DFT results

DFT-r2SCAN gives the (314̄2) surface of Sr₆CaSnB₆O₁₈ (R3̄, #148) (Sr (out of Sr₃B₃O₅) termination above O, half a plane of O, half a plane of O, Sr₂B₃O₅ (out of Sr₃B₃O₅) and O) a shift of the outer Sr atoms toward the vacuum, relative to the slab midplane of -0.21 Å.
DFT-r2SCAN predicts that the (1 0 1) surface of CdSiN₂ (I4̄2d, #122) (half a plane of N termination above Cd) has a shift of the outer N atoms toward the vacuum, relative to the slab midplane of 0.06 Å.
DFT-r2SCAN gives the (0 0 1) surface of Cu₂BiBa₂S₅ (C2/m, #12) (half a plane of Bi termination above S) a shift of the outer Bi atoms toward the vacuum, relative to the slab midplane of -0.15 Å.
DFT-r2SCAN gives the (1 0 0) surface of InAg₂Mg (Fm3̄m, #225) (half a plane of Ag termination above MgIn) a shift of the outer Ag atoms toward the vacuum, relative to the slab midplane of -0.35 Å.